First-principles data

compound & space group & theory & result \\
\hline
tetragonal Rh$_3$ZnIn$_2$ & P4/mmm, tetragonal & r²SCAN & bulk modulus 180 GPa \\
monoclinic Ca$_4$IrSb & C2/c, monoclinic & r²SCAN & net moment 0.0 μB/atom \\
Na2ZrTe2Se & C2/m & r²SCAN+rVV10 & volume 27 Å³/atom \\
tetragonal Y$_2$ZnGa$_9$ & P4/mmm, tetragonal & r²SCAN & reflectance (450 nm) 79 %; reflectance (550 nm) 77 %; reflectance (633 nm) 76 %; reflectance (650 nm) 76 % \\